With HSE, we obtain for fluorine incorporated in place of oxygen in an amorphous In-Ga-O network (In-to-Ga ratio of 3 to 1) (averaged over 3 sites where the replaced O was coordinated by 1 In and 2 Ga) (remark: a learned potential made the glass; not checked against measurements; the sites that gave a value needn't be typical; some of the neutral vacancies are shallow in r2SCAN, and may ionise in a larger cell) a Fermi level, counted upwards from the conduction band minimum, at which the ion takes two electrons and parts into a neutral O vacancy and a distant ion (charge +1) of 0.82 eV. Calculations on Cl on O's site in amorphous In-Zn oxide (In:Zn = 1:3) (at an O site originally bonded to Zn at 1.92 Å, Zn at 2.15 Å, In at 2.17 Å, In at 2.43 Å) with DD-PBE0 (remark: a learned potential made the glass; not checked against measurements; one site in one model; includes a lasting rearrangement of the glass) yield a Fermi level, counted upwards from the conduction band minimum, at which the ion takes two electrons and parts into a neutral O vacancy and a distant ion (charge +1) of 0.55 eV. With HSE06 (relaxed in HSE06), we obtain for one F atom replacing one O atom in amorphous In-Ga-Zn oxide (In:Ga:Zn atomic ratio 1:3:6) (site mean) (remark: a learned potential made the glass; not checked against measurements; some of the neutral vacancies are shallow in r2SCAN, and may ionise in a larger cell) a Fermi level, counted upwards from the conduction band minimum, at which the ion takes two electrons and parts into a neutral O vacancy and a distant ion (charge +1) of 0.28 eV. Calculations on fluorine incorporated in place of oxygen in an amorphous In-Ga-O network (In-to-Ga ratio of 1 to 5) (site mean) with HSE (remark: a learned potential made the glass; not checked against measurements) yield a Fermi level, counted upwards from the conduction band minimum, at which the ion takes two electrons and parts into a neutral O vacancy and a distant ion (charge +1) of 0.39 eV. Calculations on the O-site F dopant in low-density a-InGaZnO4 (5.53 g/cc) (on O site, pre-defect bond distances to Ga/Zn/In = 1.81/1.92/2.13 Å) with HSE06 (relaxed in HSE06) (remark: a learned potential made the glass; not checked against measurements; one site in one model) yield a Fermi level, counted upwards from the conduction band minimum, at which the ion takes two electrons and parts into a neutral O vacancy and a distant ion (charge +1) of 0.08 eV. With r²SCAN, we obtain for chlorine incorporated in place of oxygen in an amorphous In-Zn-O network (In-to-Zn ratio of 1 to 2) (where the host O had one 1.88 Å bond to Zn and two bonds to In of 2.03 and 2.05 Å) (remark: a learned potential made the glass; not checked against measurements; one site in one model; includes a lasting rearrangement of the glass) a Fermi level, counted upwards from the conduction band minimum, at which the ion takes two electrons and parts into a neutral O vacancy and a distant ion (charge +1) of 0.53 eV. With HSE, we obtain for Cl on O's site in amorphous In-Ga oxide (In:Ga = 1:2) (at an O site originally bonded to Ga at 1.86 Å, Ga at 1.87 Å, Ga at 2.06 Å) (remark: a learned potential made the glass; not checked against measurements; one site in one model; includes a lasting rearrangement of the glass) a Fermi level, counted upwards from the conduction band minimum, at which the ion takes two electrons and parts into a neutral O vacancy and a distant ion (charge +1) of 0.85 eV. Calculations on F on O's site in amorphous In-Ga-Zn oxide (In:Ga:Zn = 1:2:1) (mean over sites) with HISS (remark: a learned potential made the glass; not checked against measurements; the sites that gave a value needn't be typical) yield a Fermi level, counted upwards from the conduction band minimum, at which the ion takes two electrons and parts into a neutral O vacancy and a distant ion (charge +1) of 0.22 eV. With r²SCAN, we obtain for chlorine incorporated in place of oxygen in an amorphous In-Zn-O network (In-to-Zn ratio of 2 to 1) (O site originally coordinated by three In at 2.11, 2.14 and 2.16 Å and one Zn at 2.39 Å) (remark: a learned potential made the glass; not checked against measurements; one site in one model) a Fermi level, counted upwards from the conduction band minimum, at which the ion takes two electrons and parts into a neutral O vacancy and a distant ion (charge +1) of 0.98 eV. Calculations on one F atom replacing one O atom in amorphous In-Ga-Zn oxide (In:Ga:Zn atomic ratio 2:1:3) (where the host O had one 1.78 Å bond to Ga and two bonds to Zn of 1.88 and 1.97 Å) with HISS (remark: a learned potential made the glass; not checked against measurements; one site in one model) yield a Fermi level, counted upwards from the conduction band minimum, at which the ion takes two electrons and parts into a neutral O vacancy and a distant ion (charge +1) of 0.41 eV. Calculations on fluorine incorporated in place of oxygen in an amorphous Ga-Zn-O network (Ga-to-Zn ratio of 1 to 1) (in place of an O atom that had two Ga neighbors at 1.84 and 1.89 Å and one Zn neighbor at 1.91 Å) with HISS (remark: a learned potential made the glass; not checked against measurements; one site in one model; includes a lasting rearrangement of the glass) yield a Fermi level, counted upwards from the conduction band minimum, at which the ion takes two electrons and parts into a neutral O vacancy and a distant ion (charge +1) of -0.20 eV. Calculations on F on O's site in amorphous In-Ga oxide (In:Ga = 1:1) (at an O site originally bonded to Ga at 1.82 Å, In at 2.03 Å, Ga at 2.11 Å) with HSE06 (relaxed in HSE06) (remark: a learned potential made the glass; not checked against measurements; one site in one model) yield a Fermi level, counted upwards from the conduction band minimum, at which the ion takes two electrons and parts into a neutral O vacancy and a distant ion (charge +1) of 0.37 eV. Calculations on a single Cl-for-O substitution in amorphous-phase In2O3 (O site, d(O–In) = 2.05, 2.11, 2.20, 2.23 Å in the pristine structure) with HSE (remark: a learned potential made the glass; not checked against measurements; one site in one model) yield a Fermi level, counted upwards from the conduction band minimum, at which the ion takes two electrons and parts into a neutral O vacancy and a distant ion (charge +1) of 0.64 eV. With r²SCAN, we obtain for Cl on O's site in amorphous In-Ga-Zn oxide (In:Ga:Zn = 2:1:2) (at an O site originally bonded to Zn at 2.01 Å, In at 2.08 Å, In at 2.19 Å, In at 2.24 Å) (remark: a learned potential made the glass; not checked against measurements; one site in one model) a Fermi level, counted upwards from the conduction band minimum, at which the ion takes two electrons and parts into a neutral O vacancy and a distant ion (charge +1) of 0.31 eV. With r²SCAN, we obtain for F on O's site in amorphous Ga-Zn oxide (Ga:Zn = 2:1) (at an O site originally bonded to Ga at 1.89 Å, Ga at 1.93 Å, Ga at 1.96 Å) (remark: a learned potential made the glass; not checked against measurements; one site in one model; includes a lasting rearrangement of the glass) a Fermi level, counted upwards from the conduction band minimum, at which the ion takes two electrons and parts into a neutral O vacancy and a distant ion (charge +1) of 0.71 eV. Calculations on Cl on O's site in amorphous In-Ga-Zn oxide (In:Ga:Zn = 10:1:1) (at an O site originally bonded to Ga at 1.84 Å, In at 2.04 Å, In at 2.14 Å) with DD-PBE0 (remark: a learned potential made the glass; not checked against measurements; one site in one model; includes a lasting rearrangement of the glass) yield a Fermi level, counted upwards from the conduction band minimum, at which the ion takes two electrons and parts into a neutral O vacancy and a distant ion (charge +1) of 0.07 eV. With HSE06 (relaxed in HSE06), we obtain for F on O's site in amorphous In-Ga-Zn oxide (In:Ga:Zn = 1:4:1) (at an O site originally bonded to Ga at 1.91 Å, Zn at 1.92 Å, In at 2.44 Å) (remark: a learned potential made the glass; not checked against measurements; one site in one model) a Fermi level, counted upwards from the conduction band minimum, at which the ion takes two electrons and parts into a neutral O vacancy and a distant ion (charge +1) of 0.36 eV. With r²SCAN, we obtain for one Cl atom replacing one O atom in amorphous In-Ga-Zn oxide (In:Ga:Zn atomic ratio 3:1:1) (O site with Zn–O = 2.07 Å and In–O = 2.12, 2.16, 2.22 Å before defect formation) (remark: a learned potential made the glass; not checked against measurements; one site in one model) a Fermi level, counted upwards from the conduction band minimum, at which the ion takes two electrons and parts into a neutral O vacancy and a distant ion (charge +1) of 0.54 eV. Calculations on one Cl atom replacing one O atom in amorphous In-Ga-Zn oxide (In:Ga:Zn atomic ratio 5:1:6) (in place of an O atom that had two Zn neighbors at 1.90 and 1.93 Å and one In neighbor at 2.09 Å) with HSE (remark: a learned potential made the glass; not checked against measurements; one site in one model; a lower form exists; includes a lasting rearrangement of the glass) yield a Fermi level, counted upwards from the conduction band minimum, at which the ion takes two electrons and parts into a neutral O vacancy and a distant ion (charge +1) of 0.95 eV. With DD-PBE0, we obtain for chlorine incorporated in place of oxygen in an amorphous Ga-Zn-O network (Ga-to-Zn ratio of 1 to 2) (O site with Ga–O = 1.92 Å and Zn–O = 1.96, 1.99, 2.09 Å before defect formation) (remark: a learned potential made the glass; not checked against measurements; one site in one model; includes a lasting rearrangement of the glass) a Fermi level, counted upwards from the conduction band minimum, at which the ion takes two electrons and parts into a neutral O vacancy and a distant ion (charge +1) of -0.36 eV. With r²SCAN, we obtain for a single Cl-for-O substitution in amorphous-phase Ga2O3 (site mean) (remark: a learned potential made the glass; not checked against measurements) a Fermi level, counted upwards from the conduction band minimum, at which the ion takes two electrons and parts into a neutral O vacancy and a distant ion (charge +1) of -0.17 eV. With HSE06 (relaxed in HSE06), we obtain for one F atom replacing one O atom in amorphous In-Ga-Zn oxide (In:Ga:Zn atomic ratio 1:1:2) (in place of an O atom that had two Ga neighbors at 1.80 and 1.88 Å and one Zn neighbor at 1.96 Å) (remark: a learned potential made the glass; not checked against measurements; one site in one model) a Fermi level, counted upwards from the conduction band minimum, at which the ion takes two electrons and parts into a neutral O vacancy and a distant ion (charge +1) of 0.24 eV.